Computed values

Task: estimate the DFT-LDA result for Ti$_{2}$TaNbSe$_{8}$ (#12).
Answer: density 6.745 g/cm³, mean distance to the nearest neighbour 2.505 Å, lattice constant a 11.22 Å, lattice constant b 6.834 Å, lattice constant c 6.432 Å and β of the conventional cell 90.70 °

Q: What does PBE+D3(BJ) give for Ga$_{4}$SnSiO$_{10}$ (#38) (remark: doubtful: it includes the strain energy of another functional's geometry)?
A: The formation energy is -1.9 eV per atom.

Q: What does MACE-MPA-0 (machine-learned potential) give for Cu$_{2}$InScO$_{4}$ (#10)?
A: The shear modulus (Hill average) is 34.83 GPa and the Young's modulus (Hill average) is 95.24 GPa.

Q: What does r2SCAN meta-GGA give for zirconium mononitride (ZrN) (#216) (cell parameters taken from NbN) (remark: without LO-TO splitting)?
A: The highest zone-center phonon frequency is 598 cm⁻¹.

Q: What does DFT (PBEsol) give for scandium orthoaluminate (ScAlO$_{3}$) (#221)?
A: The hole mass (harmonic mean over directions) is 0.631 m_e.

Task: estimate the WC result for ZrNb$_{7}$N$_{8}$ (#10).
Answer: formation energy -1.5 eV per atom

Q: What does DFT (PBE) give for O3-type sodium chromium oxide (remark: not the ground state)?
A: The largest spin moment on one atom is 2.704 μB.

Q: What does SevenNet-l3i5 (machine-learned potential) give for RuIrCo (#156) ((0001) in-plane biaxial strain of -0.75%)?
A: The energy relative to the unstrained cell is 3.439 meV/atom and the mean in-plane stress, positive in tension is -5.670 GPa.

Q: What does rigid-ion Morse (force field) give for Zr2SiGeO8 (Cm)?
A: The volume is 13 Å³ per atom.

Task: estimate the r2SCAN meta-GGA result for Be$_{3}$ZnS$_{3}$Se (#160) (remark: without LO-TO splitting).
Answer: highest zone-center phonon frequency 620 cm⁻¹

Task: estimate the rVV10 result for herzenbergite (tin(II) sulfide) (remark: doubtful).
Answer: hole mass (harmonic mean over directions) 0.409 m_e
Measurements on SnS (Pnma) find a hole mass of 0.95 m_e (orthorhombic, density-of-states).

Task: estimate the DFT (PBEsol) result for wurtzite boron nitride (+2% strain along the [0001] axis, no transverse cell relaxation).
Answer: energy relative to the unstrained cell 7.143 meV/atom and uniaxial stress, positive in tension 19.52 GPa

Q: What does DFT-LDA give for hafnium germanate (HfGeO$_{4}$) (#65)?
A: The hole mass (harmonic mean over directions) is 1.615 m_e.

Q: What does PW91 give for LiZnAlF$_{6}$ (#149)?
A: The bulk modulus is 85 GPa.

Q: What does PET-OMat-S (machine-learned potential) give for Na$_{2}$PtGeO$_{4}$ (#164)?
A: The volume is 15 Å³ per atom.

Task: estimate the PBE+D3(BJ) result for HfNbSe$_{4}$ (#10) (at p = 1 GPa).
Answer: calculated band gap 0.0 eV

Task: estimate the r2SCAN meta-GGA result for Hf2ZrTiO8 (Cmmm).
Answer: lattice constant a 6.749 Å, lattice constant b 6.751 Å, lattice constant c 6.328 Å, density 7.188 g/cm³ and mean distance to the nearest neighbour 2.021 Å

Task: estimate the SevenNet-0 (machine-learned potential) result for InGa$_{5}$Sb$_{6}$ (#146).
Answer: bulk modulus 39 GPa

Q: What does SevenNet-l3i5 (machine-learned potential) give for ordered In<sub>0.5</sub>Ga<sub>0.5</sub>AlO<sub>3</sub> (R3) (-0.8% uniaxial strain along [0001])?
A: The volume is 10 Å³ per atom.

Task: estimate the DFT (PBEsol) result for In$_{3}$GaTe$_{4}$ (#97) ((110) in-plane biaxial strain of -1.5%).
Answer: volume 29 Å³ per atom

Q: What does PET-MAD-S 1.6+D3(BJ) (machine-learned potential) give for SiGeO4 (Cmmm) (-0.75% biaxial strain in the (001) plane)?
A: The volume is 8 Å³ per atom.

Task: estimate the revPBE result for RuPdPtNi (#47) (cell parameters taken from RuCoPtNi).
Answer: net magnetic moment 0.0 μB per atom

Task: estimate the r2SCAN meta-GGA result for 3C-carborundum (#216) (+1.5% strain along the [110] axis, no transverse cell relaxation).
Answer: hole mass (harmonic mean over directions) 0.456 m_e
In the lab, unstrained SiC (3C, F-43m) shows a hole mass of 0.45 m_e.

Task: estimate the DFT (PBEsol) result for SnHfO4 (Cmmm).
Answer: lowest optical phonon at the zone centre (negative if imaginary) 119.2 cm⁻¹